First-principles data

According to HSE, Mg3Ga2Se6 (R3) has a theoretical E_g^dir of 2.36 eV and a theoretical band gap with SOC of 2.30 eV.

At the HSE level, cubic Ca6Sn2O (Fm-3m) shows a theoretical E_g^dir of 0.79 eV and a theoretical band gap with SOC of 0.64 eV.